Formula, Symmetry, Method, Result
C5H9N2O8Y, "C2221, No. 20", r2SCAN+rVV10, shortest N–H distance 1.02 angstrom; shortest H–C distance 1.09 angstrom; shortest C–O distance 1.25 angstrom; shortest Y–O distance 2.28 angstrom
Na4LiCuF8, Cmmm, r²SCAN, shortest Cu–F distance 1.89 angstrom; shortest Li–F distance 1.91 angstrom; shortest Na–F distance 2.25 angstrom
MnCr2Te4, "Fdd2, No. 43", r²SCAN, shortest Cr–Te distance 2.74 angstrom; shortest Mn–Te distance 2.76 angstrom
LaAg2In2, "I4/mmm, No. 139", r²SCAN, shortest Ag–In distance 2.74 angstrom; shortest La–In distance 3.60 angstrom
Cu4ZrS4, "I-42m, No. 121", r²SCAN, shortest Cu–S distance 2.29 angstrom; shortest Zr–S distance 2.40 angstrom
GdCuSi, "P63/mmc, No. 194", r²SCAN, shortest Cu–Si distance 2.36 angstrom; shortest Gd–Cu distance 3.08 angstrom
Sr2CaMoO6, C2/m, r²SCAN, shortest Mo–O distance 1.92 angstrom; shortest Ca–O distance 2.27 angstrom; shortest Sr–O distance 2.50 angstrom
SrCoNpO5, "C2/c, No. 15", r2SCAN+U, shortest Co–O distance 1.95 angstrom; shortest Np–O distance 2.01 angstrom; shortest Sr–O distance 2.46 angstrom
Zr2Co, Cmcm, r²SCAN, shortest Zr–Co distance 2.52 angstrom
YMg4Pd2, "P42/mnm, No. 136", r²SCAN, shortest Mg–Pd distance 2.68 angstrom; shortest Y–Pd distance 2.98 angstrom
C24H24Cl6Cu2N4O8, "P-1, No. 2", r2SCAN+rVV10, shortest Cu–O distance 1.97 angstrom
Li2CuMgF6, "P1, No. 1", r²SCAN, shortest Li–F distance 1.87 angstrom; shortest Cu–F distance 1.91 angstrom; shortest Mg–F distance 1.94 angstrom
Na2CeWN4, "Pmn21, No. 31", r²SCAN, shortest W–N distance 1.83 angstrom; shortest Ce–N distance 2.17 angstrom; shortest Na–N distance 2.32 angstrom
YNiIrSi2, "I-4m2, No. 119", r²SCAN, shortest Ir–Si distance 2.36 angstrom; shortest Ni–Si distance 2.36 angstrom; shortest Y–Si distance 3.06 angstrom
Sr3ZnIn, "Cmcm, No. 63", r²SCAN, shortest Sr–In distance 3.40 angstrom; shortest Sr–Zn distance 3.40 angstrom
Co6CuGa5, Immm, r²SCAN, shortest Co–Ga distance 2.44 angstrom; shortest Co–Cu distance 2.49 angstrom
Ni2RhPdGe2, "P4mm, No. 99", r²SCAN, shortest Ni–Ge distance 2.37 angstrom; shortest Pd–Ge distance 2.44 angstrom; shortest Rh–Ge distance 2.44 angstrom
ScNi2Pd, "P4/mmm, No. 123", r²SCAN, shortest Ni–Pd distance 2.67 angstrom; shortest Sc–Ni distance 2.67 angstrom
KAg3Br6, "Cmmm, No. 65", r2SCAN+rVV10, shortest Ag–Br distance 2.56 angstrom; shortest K–Br distance 3.29 angstrom
Cs3Nb2AsSe11, Cc, r2SCAN+rVV10, shortest Nb–Se distance 2.35 angstrom; Se–Se nearest-neighbor distance 2.35 angstrom; shortest As–Se distance 2.39 angstrom; shortest Cs–Se distance 3.45 angstrom
MgPtZn2, Pnma, r²SCAN, shortest Pt–Zn distance 2.55 angstrom; shortest Mg–Pt distance 2.65 angstrom
TiAuZn2, "F-43m, No. 216", r²SCAN, shortest Au–Zn distance 2.71 angstrom; shortest Ti–Au distance 2.71 angstrom; shortest Ti–Zn distance 2.71 angstrom
Zr4AuZn, "P4/mmm, No. 123", r²SCAN, shortest Zr–Zn distance 2.91 angstrom; shortest Zr–Au distance 2.99 angstrom
C4H6CdClN3O3S, "P-1, No. 2", r2SCAN+rVV10, shortest C–H distance 1.08 angstrom; shortest C–N distance 1.31 angstrom; shortest O–S distance 1.46 angstrom; shortest Cd–N distance 2.30 angstrom; shortest Cd–Cl distance 2.60 angstrom
Nb3Co8Al, "P3m1, No. 156", r²SCAN, Co–Co nearest-neighbor distance 2.33 angstrom; shortest Co–Al distance 2.74 angstrom; shortest Nb–Co distance 2.78 angstrom
SrBiPuO6, "P-31c, No. 163", r²SCAN, shortest Pu–O distance 2.01 angstrom; shortest Bi–O distance 2.34 angstrom; shortest Sr–O distance 2.56 angstrom
K2AgAuO4, "Amm2, No. 38", r²SCAN, shortest Ag–O distance 2.00 angstrom; shortest Au–O distance 2.01 angstrom; shortest K–O distance 2.66 angstrom
BaSn2S3, C2/c, r2SCAN+rVV10, shortest Sn–S distance 2.55 angstrom; shortest Ba–S distance 3.09 angstrom
La6RuRhPt2, "R3, No. 146", r²SCAN, shortest La–Ru distance 2.86 angstrom; shortest La–Pt distance 2.94 angstrom; shortest La–Rh distance 2.94 angstrom
InBr3, "C2/m, No. 12", r2SCAN+rVV10, shortest In–Br distance 2.69 angstrom
LaGaF6, "Fm-3m, No. 225", r²SCAN, shortest Ga–F distance 1.89 angstrom; shortest La–F distance 2.33 angstrom
BaMgRh, "P4/nmm, No. 129", r²SCAN, shortest Mg–Rh distance 2.73 angstrom; shortest Ba–Rh distance 3.22 angstrom